Simulation summary

We ran a learned potential on AlSiSrON glass (21.2 at.% Al, 14 at.% Si, 4.8 at.% Sr, 51 at.% O and 9 at.% N) and found that its volumetric mass density is 2.991 g/cm³, its atomic density is 77.426 atoms/nm³ and its ⟨CN_cation⟩ is 4.517.

We ran r2SCAN+rVV10 on silicon magnesium oxide glass (Si0.56Mg0.44O1.56) (remark: a learned potential made the glass) and found that its volumetric mass density is 2.722 g/cm³, its elastic modulus is 93.201 GPa, its ⟨CN_cation⟩ is 4.345, its average bond length d_avg is 1.820 angstrom and its ΔE_form is -2.983 eV atom⁻¹.